Calculated properties

compound, system, functional, remark, result
clean GaAs(110), "C atom (bonded to H and 2 C; one of 5 alike) of intact adsorbed aniline, coverage = 0.74/nm2", r2SCAN ΔSCF on r2SCAN+rVV10 geometries, not checked against measurements, "initial-state part of the C 1s shift (relative to C bonded to H and 2 C in gaseous aniline, a mean over 5 such atoms) 1.23 eV"
clean GaN(10-10), "C atom (bonded to 2 O, and to N of the surface) of intact adsorbed CO2, coverage = 1.01/nm2", r2SCAN ΔSCF on r2SCAN+rVV10 geometries, not checked against measurements, initial-state part of the C 1s shift (relative to C bonded to 2 O in gaseous CO2) -0.39 eV
α-cristobalite SiO2(101) surface with 2.4 OSi(CH3)3 and 2.4 OH groups per nm², "C atom (in a molecule with no bond to the surface; bonded to 2 O and C) of intact adsorbed CF3COOH, coverage = 0.61/nm2", r2SCAN ΔSCF on r2SCAN+rVV10 geometries, "not checked against measurements; one of several forms of this termination; at best metastable, as a reacted form is lower", initial-state part of the C 1s shift (relative to C bonded to 2 O and C in gaseous CF3COOH) -0.25 eV
hydroxylated (0001) surface of hexagonal La2O3 with 10.0 OH groups per nm², "C atom (in C6H17N2OZr; bonded to 3 H and N; one of 2 alike) of the adsorbed product of the step O-Zr(NEtMe)3* + H2O → O-Zr(NEtMe)2(OH)* + HNEtMe (earlier: Zr(NEtMe)4 binds at O-H and loses NEtMe as HNEtMe), coverage = 0.83/nm2", r2SCAN ΔSCF on r2SCAN+rVV10 geometries, "not checked against measurements; one of several forms of this termination; the surface is metastable, as it has a lower form; the product may have lower forms", "initial-state part of the C 1s shift (relative to C bonded to 3 H and N in gaseous Zr(NEtMe)4, a mean over 4 such atoms) -0.92 eV"